Simulation summary

TiGeO4 (I-4, no. 82), (001) in-plane biaxial strain of +1.5%, no out-of-plane cell relaxation by r2SCAN → E_strain 0.568 meV atom⁻¹, mean in-plane stress σ_∥ (positive = tensile) 0.289 GPa
Sb2Se2Te (R-3m, no. 166), +2% uniaxial deformation along [0001] by rVV10 → E_strain 1.224 meV atom⁻¹, axial stress under uniaxial loading (tensile positive) 0.639 GPa